Calculated properties

compound  symmetry  case  theory  remark  result
LiAg  P4/mmm  3 + 3 superlattice  DFT (PBEsol)  -  Drude plasma energy (mean over directions) 6.513 eV; Drude plasma energy (in the basal plane) 6.577 eV; Drude plasma energy (along c) 6.383 eV; resistivity times mean free path, ρλ (mean over directions) 11.18 10⁻¹⁶ Ω m²; resistivity times mean free path, ρλ (in the basal plane) 10.90 10⁻¹⁶ Ω m²; resistivity times mean free path, ρλ (along c) 11.78 10⁻¹⁶ Ω m²
cubic MoCu2Al  F-43m, No. 216  -  r2SCAN meta-GGA  doubtful  Drude plasma energy (mean over directions) 4.456 eV; resistivity times mean free path, ρλ (mean over directions) 13.25 10⁻¹⁶ Ω m²